DFT results

* gaseous GeCl3(NHtBu)⁺, doublet, cation of: (tert-butylamino)trichlorogermane: ωB97X-D3(BJ) (remark: the ion is at best metastable) zero-point energy 3.889 eV